{"formula": "AmB2O4Cl", "sg": "P-1", "xc": "r²SCAN", "principal EFG component V_zz at the Cl site [×10²¹ V/m²]": -4.10, "η_Q(Cl)": 0.88, "Cl quadrupolar coupling magnitude [MHz]": 8.09, "highest Cl NQR frequency [MHz]": 4.54}
{"formula": "Zr3RuZn2", "sg": "P-3m1", "xc": "r²SCAN", "minimum zirconium–zinc bond distance d_min [Å]": 2.84, "minimum zirconium–ruthenium bond distance d_min [Å]": 2.86}
{"formula": "Pt2B", "sg": "P63/mmc", "xc": "r²SCAN", "interband imaginary permittivity ε″ at 0.5 eV": 85, "interband imaginary permittivity ε″ at 0.75 eV": 38, "interband imaginary permittivity ε″ at 1 eV": 25, "interband imaginary permittivity ε″ at 1.25 eV": 19, "interband imaginary permittivity ε″ at 1.5 eV": 18, "interband imaginary permittivity ε″ at 2 eV": 15}
{"formula": "Ca2Ni2Zn3", "sg": "C2/m", "xc": "r²SCAN", "unscreened free-electron (Drude) plasma energy [eV]": 4.55, "smallest eigenvalue of the unscreened plasma frequency tensor [eV]": 3.26, "energy of the lowest plasmon mode [eV]": 11.37, "plasmonic FOM (−Re ε/Im ε) at 633 nm": 0.55, "total solar absorptance of an opaque surface [%]": 36, "visible light transmittance of a 10 nm film [%]": 38}